First-principles data

| formula | system | functional | remark | C_Q(¹¹⁵In) [MHz] | electric field gradient asymmetry parameter |
|---|---|---|---|---|---|
| non-crystalline InGaZnO4 formed by cooling at 3 kelvin per picosecond | In atom (bonded to 6 O; 3.88 Å from the defect) at interstitial H (charge -1; as a hydroxyl; nearest metals Ga at 2.4 Å, Zn at 2.6 Å, Ga at 2.6 Å, In at 2.7 Å and In at 2.9 Å) | DFT-r2SCAN | such values missed their lab check, which had only other elements; a learned potential made the glass; metals trap two of the electrons, and in HSE06 such forms are almost never as stable as charge +1; includes a lasting rearrangement of the glass | 207 | 0.49 |